Computed values

compound, system, functional, remark, activation energy Ea (reference: reactants adsorbed separately) [eV]
the reaction Ru(dmbd)(CO)3* + O* → Ru(dmbd)(CO)2* + CO2* on Ru(0001), "dmbd: 2,3-dimethylbutadiene", RPBE//rev-vdW-DF2, "a ligand is bound by another atom than usual; only an estimate, as no saddle converged", 1.63